Computed values

| formula | symmetry | theory | temperature coefficient of resistivity at 300 K [% per K] | electrical resistivity at 77 K [μΩ·cm] | lowest 8 nm nanowire resistivity among the three axes at 300 K [μΩ·cm] | current-weighted electron mean free path at 300 K [nm] | Drude lifetime τD at T = 300 K [fs] | electronic part of the thermal conductivity at 300 K derived from the electrical resistivity via the W–F law [W/(m·K)] |
|---|---|---|---|---|---|---|---|---|
| Pd₅TlAs | P4/mmm, no. 123 | DFT-r2SCAN | 0.35 | 2.7 | 42 | 26 | 33 | 51 |
| Sr3Ca2Al9 | R-3m | DFT-r2SCAN | 0.38 | 4.2 | 41 | 7.2 | 13 | 21 |
| LaMgPd2P2 | P-3m1 | DFT-r2SCAN | 0.35 | 9.9 | 50 | 4.2 | 6.7 | 15 |
| Au4Al3 | I4/mmm | PBEsol + spin-orbit coupling | 0.35 | 4.5 | 37 | 12 | 12 | 36 |
| MoSi2-type Hf₂Cu | - | DFT-r2SCAN | 0.35 | 6.0 | 47 | 7.1 | 13 | 24 |
| LaPt₂Zn₂ | I4/mmm, no. 139 | PBEsol + spin-orbit coupling | 0.34 | 5.6 | 35 | 6.0 | 8.7 | 29 |
| Y₂Cu₂Te | P6̄m2, no. 187 | DFT-r2SCAN | 0.35 | 9.1 | 46 | 5.0 | 9.9 | 16 |
| A15 Mo3Os | Pm-3n | DFT-r2SCAN | 0.35 | 12 | 72 | 1.4 | 2.8 | 11 |
| SrPd3Ag2 | P6/mmm | DFT-r2SCAN | 0.34 | 2.4 | 28 | 19 | 23 | 65 |
| CaPtIn₂ | Cmcm, no. 63 | DFT-r2SCAN | 0.35 | 2.9 | 24 | 11 | 14 | 50 |
| L12 ZrPt₃ | - | PBEsol + spin-orbit coupling | 0.36 | 2.0 | 45 | 92 | 89 | 62 |
| La₃RhIn₃Sn₂ | P6̄2m, no. 189 | PBEsol + spin-orbit coupling | 0.35 | 8.6 | 58 | 8.9 | 19 | 16 |
| Sc₂CoAl₄Si₂ | I4/mmm, no. 139 | DFT-r2SCAN | 0.40 | 1.7 | 34 | 14 | 26 | 36 |
| CaRhIn₄ | Pmma, no. 51 | DFT-r2SCAN | 0.35 | 3.6 | 31 | 17 | 20 | 40 |
| B33 ZrNi | - | DFT-r2SCAN | 0.36 | 4.2 | 31 | 7.2 | 14 | 30 |
| CaZn₂ | Imma, no. 74 | DFT-r2SCAN | 0.35 | 3.9 | 36 | 7.7 | 11 | 34 |
| Nb₄AlC₃ | P6₃/mmc, no. 194 | DFT-r2SCAN | 0.43 | 4.0 | 53 | 5.6 | 12 | 17 |
| Sc3SnB | Pm-3m | PBEsol + spin-orbit coupling | 0.41 | 6.8 | 120 | 9.6 | 31 | 12 |
| SrPtSb | P6̄m2, no. 187 | PBEsol + spin-orbit coupling | 0.34 | 6.1 | 30 | 5.8 | 8.1 | 26 |
| La₄RhIn₁₂ | Im3̄m, no. 229 | DFT-r2SCAN | 0.35 | 6.0 | 64 | 9.7 | 15 | 25 |
| Ca₃Ag₂Al₇ | R3̄m, no. 166 | DFT-r2SCAN | 0.38 | 2.1 | 26 | 9.8 | 13 | 43 |
| BaAuAl₂ | Cmcm, no. 63 | DFT-r2SCAN | 0.36 | 4.5 | 36 | 8.0 | 11 | 28 |
| Zr₆C₃O₂ | C2/m, no. 12 | DFT-r2SCAN | 0.44 | 2.4 | 40 | 7.4 | 13 | 24 |
| Ba3Zn2Si4 | C2/m | DFT-r2SCAN | 0.37 | 13 | 77 | 6.6 | 15 | 8.6 |
| IrTe₂ | P3̄m1, no. 164 | PBEsol + spin-orbit coupling | 0.35 | 7.3 | 47 | 4.4 | 6.3 | 20 |
| LaRhIn₅ | P4/mmm, no. 123 | DFT-r2SCAN | 0.35 | 2.8 | 29 | 14 | 15 | 52 |
| YAgSn | P63mc | DFT-r2SCAN | 0.35 | 6.0 | 89 | 30 | 46 | 23 |
| CaZn | Cmcm, no. 63 | DFT-r2SCAN | 0.35 | 3.5 | 17 | 7.1 | 10 | 41 |
| Sr₂AgAl₃ | Cm, no. 8 | DFT-r2SCAN | 0.36 | 8.0 | 48 | 5.1 | 8.1 | 15 |
| ScNi₄Sn | F4̄3m, no. 216 | PBEsol + spin-orbit coupling | 0.36 | 10 | 74 | 2.9 | 10 | 12 |
| Ca₃AuIn₃Ge₂ | P6̄2m, no. 189 | PBEsol + spin-orbit coupling | 0.35 | 4.3 | 64 | 17 | 25 | 31 |
| Ti₆CN | P3̄1c, no. 163 | DFT-r2SCAN | 0.40 | 28 | 260 | 1.2 | 6.3 | 3.0 |